First-principles data

* Fm$\bar{3}$m Ag(100) on Fm$\bar{3}$m KCl(100): r2SCAN+rVV10 (remark: this method failed a lab check: work of separation) work of separation 0.362 J m⁻²
* tetragonal lanthanum aluminum germanide (LaAlGe) (I4$_1$md): r²SCAN shear modulus G 52 GPa, modulus of elasticity in tension 127 GPa
* interface of Si$_{1-x}$Ge$_x$ (x = 0.0625) with Si$_{1-x}$Ge$_x$ (x = 0.65625), pseudomorphic on Si$_{0.9375}$Ge$_{0.0625}$(001): HSE06 + SOC barrier height for electrons going from Si$_{0.9375}$Ge$_{0.0625}$ to Si$_{0.34375}$Ge$_{0.65625}$ 0.225 eV, barrier height for holes going from Si$_{0.9375}$Ge$_{0.0625}$ to Si$_{0.34375}$Ge$_{0.65625}$ -0.622 eV, computed energy gap of Si$_{0.9375}$Ge$_{0.0625}$ 1.09 eV, computed energy gap of Si$_{0.34375}$Ge$_{0.65625}$ 0.697 eV
* ScCu2Al (Fm-3m), (221) surface: r²SCAN electron work function 3.53 eV
* monolayer In2Se3-oct stacked on monolayer antimonene: r2SCAN+rVV10 (remark: unreliable, as it has next to no gap) interlayer adhesion energy 13.5 meV/Å^2, interfacial distance 3.53 Å, interface dipole potential step 0.594 eV
* P3$_1$21 Se(10$\bar{1}$0) on Pm$\bar{3}$m BaSnO$_3$(100): r2SCAN+rVV10 work of separation 0.488 J m⁻², closest atomic contact across the interface 2.82 Å, interfacial dipole energy -0.403 eV
* monolayer BiOI on PdBi2: r2SCAN+rVV10 with HSE06 band edges (remark: this method failed a lab check: a barrier's change between two contacts, against spectra) φ$_{Bn}$ -0.430 eV, φ$_{Bp}$ 2.48 eV
* P$\bar{3}$m1 ZrTe$_2$(0001) on Fm$\bar{3}$m Cu(111): r2SCAN+rVV10 work of separation 1.14 J m⁻², closest atomic contact across the interface 2.53 Å, ΔΦ (ZrTe$_2$ relative to Cu) -0.00830 eV